Simulation summary

When K4O4Os (I4/m) is calculated with r2SCAN meta-GGA, the modulus of the oxygen nuclear quadrupole coupling e²Qq/h is 1.39 MHz and the highest O NQR frequency is 0.373 MHz.